DFT results

Within r2SCAN+rVV10, one N2 molecule in amorphous Ta3N5 (at one cell's lowest site, centred 2.54 Å from the nearest atom of the undisturbed glass, closest contact N to Ta 2.33 Å, at rest) (remark: a learned potential made the glass; bonds of the glass change; for the intact gas, which may also react with the glass) is found to have a harmonic vibrational frequency of the guest's highest mode with the glass atoms frozen of 2390 cm⁻¹, a 2nd largest harmonic wavenumber of the guest species with the host immobilized of 380 cm⁻¹, a guest harm. vib. freq. (3rd highest, glass fixed) of 350 cm⁻¹, a harmonic wavenumber ν̃ of the 4th highest guest mode in a rigid glass matrix of 270 cm⁻¹, a harmonic wavenumber ν̃ of the 5th highest guest mode in a rigid glass matrix of 250 cm⁻¹ and a harmonic wavenumber ν̃ of the 6th highest guest mode in a rigid glass matrix of 190 cm⁻¹.
One NH3 molecule in Si-rich hydrogenated amorphous silicon nitride (a-SiN:H, 13 at.% H, Si52N56H16 supercell) (saddle point at a single cell's diffusion bottleneck, whose center is 1.74 Å from the closest atom of the guest-free glass, closest contact d(H–N) = 1.57 Å) was studied in r2SCAN+rVV10 (remark: the glass is a bond-switching model; for the intact gas, which may also react with the glass; the gas reacts beyond the saddle; a lower path may be missing), where its harmonic wavenumber ν̃ of the 7th highest guest mode in a rigid glass matrix equals 1050 cm⁻¹, its harmonic wavenumber ν̃ of the 8th highest guest mode in a rigid glass matrix equals 850 cm⁻¹, its harmonic wavenumber ν̃ of the 9th highest guest mode in a rigid glass matrix equals 650 cm⁻¹, its harmonic wavenumber ν̃ of the 10th highest guest mode in a rigid glass matrix equals 580 cm⁻¹ and its harmonic wavenumber ν̃ of the 11th highest guest mode in a rigid glass matrix equals 470 cm⁻¹.
Within r2SCAN+rVV10, one H2O molecule in amorphous GeO2 (at one cell's bottleneck, centred 2.01 Å from the nearest atom of the undisturbed glass, closest contact H to O 1.93 Å, at the transition state) (remark: a learned potential made the glass; one of the path's saddles is unconfirmed, so the barrier may be too low; a lower path may be missing) is found to have a harmonic wavenumber ν̃ of the 7th highest guest mode in a rigid glass matrix of 230 cm⁻¹ and a harmonic wavenumber ν̃ of the 8th highest guest mode in a rigid glass matrix of 210 cm⁻¹.
One triplet O2 molecule in amorphous phase of As2Se3 (at rest in the lowest-energy site of one cell, centered 2.86 Å from the nearest atom of the pristine glass, shortest contact O–Se 3.15 Å) was studied in r2SCAN+rVV10 (remark: a learned potential made the glass; the search can miss sites where the gas takes an electron or reacts), where its harmonic vibrational frequency of the guest's highest mode with the glass atoms frozen equals 1580 cm⁻¹, its 2nd largest harmonic wavenumber of the guest species with the host immobilized equals 130 cm⁻¹, its guest harm. vib. freq. (3rd highest, glass fixed) equals 90 cm⁻¹, its harmonic wavenumber ν̃ of the 4th highest guest mode in a rigid glass matrix equals 90 cm⁻¹, its harmonic wavenumber ν̃ of the 5th highest guest mode in a rigid glass matrix equals 70 cm⁻¹ and its harmonic wavenumber ν̃ of the 6th highest guest mode in a rigid glass matrix equals 40 cm⁻¹.
Within r2SCAN+rVV10, one Ne atom in amorphous phase of Al2SiO5 (at one cell's bottleneck, in a ring of 4 Al, 2 Si and 6 O atoms, centred 1.86 Å from the nearest atom of the undisturbed glass, closest contact Ne to O 2.25 Å, at the transition state) (remark: a learned potential made the glass) is found to have a harmonic vibrational frequency of the guest's highest mode with the glass atoms frozen of 400 cm⁻¹ and a 2nd largest harmonic wavenumber of the guest species with the host immobilized of 220 cm⁻¹.
Within r2SCAN+rVV10, one Ne atom in amorphous phase of Sc2O3 (saddle point at a single cell's diffusion bottleneck, whose center is 2.14 Å from the closest atom of the guest-free glass, closest contact d(Ne–Sc) = 2.31 Å) (remark: a learned potential made the glass; bonds of the glass change; the gas only turns or shifts at the saddle) is found to have a harmonic vibrational frequency of the guest's highest mode with the glass atoms frozen of 330 cm⁻¹ and a 2nd largest harmonic wavenumber of the guest species with the host immobilized of 240 cm⁻¹.
Within r2SCAN+rVV10, one H2O molecule in amorphous phase of La2Si2O7 (at one cell's bottleneck, in a ring of 3 La, 1 Si and 4 O atoms, centred 1.66 Å from the nearest atom of the undisturbed glass, closest contact H to O 1.40 Å, at the transition state) (remark: a learned potential made the glass; bonds of the glass change; for the intact gas, which may also react with the glass) is found to have a harmonic vibrational frequency of the guest's highest mode with the glass atoms frozen of 2970 cm⁻¹, a 2nd largest harmonic wavenumber of the guest species with the host immobilized of 2660 cm⁻¹, a guest harm. vib. freq. (3rd highest, glass fixed) of 1530 cm⁻¹, a harmonic wavenumber ν̃ of the 4th highest guest mode in a rigid glass matrix of 1210 cm⁻¹, a harmonic wavenumber ν̃ of the 5th highest guest mode in a rigid glass matrix of 1060 cm⁻¹ and a harmonic wavenumber ν̃ of the 6th highest guest mode in a rigid glass matrix of 810 cm⁻¹.
One CO2 molecule in Si30B8O72 glass (a borosilicate with cation ratio B:Si = 4:15) (at one cell's bottleneck, in a ring of 6 Si, 1 B and 7 O atoms, centred 1.88 Å from the nearest atom of the undisturbed glass, closest contact C to O 2.43 Å, at the transition state) was studied in r2SCAN+rVV10 (remark: the glass is a bond-switching model), where its harmonic wavenumber ν̃ of the 7th highest guest mode in a rigid glass matrix equals 190 cm⁻¹ and its harmonic wavenumber ν̃ of the 8th highest guest mode in a rigid glass matrix equals 150 cm⁻¹.
Within r2SCAN+rVV10, one H2O molecule in amorphous phase of ZrSiO4 (at one cell's bottleneck, in a ring of 4 Zr, 3 Si and 7 O atoms, centred 1.6 Å from the nearest atom of the undisturbed glass, closest contact H to O 1.71 Å, at the transition state) (remark: a learned potential made the glass; for the intact gas, which may also react with the glass) is found to have a harmonic vibrational frequency of the guest's highest mode with the glass atoms frozen of 3770 cm⁻¹, a 2nd largest harmonic wavenumber of the guest species with the host immobilized of 3300 cm⁻¹, a guest harm. vib. freq. (3rd highest, glass fixed) of 1620 cm⁻¹, a harmonic wavenumber ν̃ of the 4th highest guest mode in a rigid glass matrix of 800 cm⁻¹, a harmonic wavenumber ν̃ of the 5th highest guest mode in a rigid glass matrix of 620 cm⁻¹ and a harmonic wavenumber ν̃ of the 6th highest guest mode in a rigid glass matrix of 530 cm⁻¹.
Within r2SCAN+rVV10, one triplet O2 molecule in amorphous CaMgSi2O6 (at one cell's bottleneck, centred 1.91 Å from the nearest atom of the undisturbed glass, closest contact O to Mg 2.16 Å, at the transition state) (remark: a learned potential made the glass; bonds of the glass change; the search can miss sites where the gas takes an electron or reacts; what the saddle joins is unconfirmed; one of the path's saddles is unconfirmed, so the barrier may be too low; the top is approximate, as no saddle converged) is found to have a harmonic vibrational frequency of the guest's highest mode with the glass atoms frozen of 1480 cm⁻¹, a 2nd largest harmonic wavenumber of the guest species with the host immobilized of 310 cm⁻¹, a guest harm. vib. freq. (3rd highest, glass fixed) of 280 cm⁻¹, a harmonic wavenumber ν̃ of the 4th highest guest mode in a rigid glass matrix of 260 cm⁻¹ and a harmonic wavenumber ν̃ of the 5th highest guest mode in a rigid glass matrix of 160 cm⁻¹.